We ran DD-RSH-CAM on a S dopant on an O site in α-quartz germanium oxide (remark: this charge state isn't settled) and found that its nearest-neighbour S–Ge distance, charge state 0 is 2.14 angstrom and its off-center displacement of S (charge state 0) is 0.60 angstrom.